Computed values

1. η-AuSn4 (Ccce), (010) surface, 17.6 Å film: r2SCAN mean NN distance 2.859 Å, distance between the top and bottom atomic planes of the slab 14.84 Å, minimum interatomic distance 2.810 Å
2. nickel disulfide (Pnnm), (100) slab, d_slab = 4.5 Å: PET-OMat-S (machine-learned potential) surface energy σ 0.59 J/m²
3. Ti3WSi8 (C222), In on the Si site (next to 9 Si, 4 Ti and 1 W), 1 of 16 replaced: LDA (remark: doubtful: it includes the strain energy of another functional's geometry) substitution energy E_sub 1.68 eV
4. Li2UN2 (P-3m1): PBEsol lattice parameter a 3.448 Å, unit-cell parameter c 5.480 Å, D_calc 8.237 g/cm³, mean NN distance 2.147 Å, minimum interatomic distance 2.100 Å
5. Ag8In (I4/mmm), (001) slab, d_slab = 8.3 Å: r2SCAN near-Fermi-level density of states (DOS, window half-width ≈ 0.2 eV) 0.356 states/eV per atom
6. Zr3Co4Ge4 (C2/m), Zn on the Co site, 1 of 12 replaced: AM05 near-Fermi-level density of states (DOS, window half-width ≈ 0.4 eV) 0.684 states/eV per atom
7. ordered Zr0.75Ti0.25S2 (R-3m), 2D form, 3-layer slab: rev-vdW-DF2 electron affinity 5.83 eV
8. Hf6In2N (P-3m1), (0001) slab, d_slab = 5.1 Å: LDA (remark: doubtful: it includes the strain energy of another functional's geometry) surface energy σ 1.92 J/m²
9. Rh8Al (I4/mmm): r2SCAN cell volume per atom 13.7 Å3/atom
10. Ti6SnSb2 (P-62m), (10-10) slab, d_slab = 12.4 Å: LDA (remark: doubtful: it includes the strain energy of another functional's geometry) surface energy σ 1.84 J/m²
11. beta-gallium nitride: PBEsol calculated widest band gap in the vicinity of the Fermi level 1.726 eV, calculated electronic gap between occupied and empty levels 1.726 eV; vs lab value: band gap 3.3 eV (cubic)
12. HfNbCSn, (10-10)-oriented film, about 8 Å thick, with germanium in place of the outermost tin: PBEsol work function 3.88 eV
13. Mg3IrZn8 (P3m1), Ag substituting for Mg (next to 4 Mg and 12 Zn), 1 in 9: r2SCAN+rVV10 near-Fermi-level density of states (DOS, window half-width ≈ 0.4 eV) 0.230 states/eV per atom
14. Sc2IrAl (P4/mmm): r2SCAN near-Fermi-level density of states (DOS, window half-width ≈ 0.2 eV) 0.457 states/eV per atom, ⟨vF⟩ 5.050 10⁵ m/s
15. WMoAl2N4 (P3m1), (11-20) slab, d_slab = 6.0 Å: PBEsol electron affinity 3.69 eV
16. CdSnS2 (P4/mmm), In substituting for Sn, 1 in 8: HSE06 near-Fermi-level density of states (DOS, window half-width ≈ 0.4 eV) 0.122 states/eV per atom
17. Ba2MgBiO6 (Fm-3m), neutral Ba vacancy, 30-atom cell, μi = μi(pure element): PBEsol defect formation energy 9.67 eV
18. VHfTaO6 (P42nm): PBEsol formation energy from the elements -2.91 eV/atom
19. Zr2Pd2InSb (I-42d), Co substituting for Pd, 1 in 8: r2SCAN lattice parameter a 6.318 Å, unit-cell parameter c 12.72 Å, average distance from the impurity site to the 8 nearest atoms 2.659 Å, per-atom volume change ΔV/V0 -1.353 %
20. antifluorite lithium oxide, (110) slab, d_slab = 4.9 Å: PBEsol+D3(BJ) electron affinity 1.69 eV
21. Rh3Ni2CuAl6 (C2/m): PBEsol bulk modulus B 184 GPa
22. MgNb2Ir3 (P4/mmm), (101) slab, d_slab = 11.3 Å: r2SCAN mean NN distance 2.646 Å, distance between the top and bottom atomic planes of the slab 10.30 Å, minimum interatomic distance 2.503 Å
23. Sr2Bi2O2Te3 (C2/m), (010) slab, d_slab = 8.5 Å: HISS+SOC calculated direct gap Eg,dir 1.497 eV
24. scandium antimonide (P63/mmc), (11-20) slab, d_slab = 6.1 Å: WC (remark: doubtful: it includes the strain energy of another functional's geometry) surface energy σ 1.26 J/m²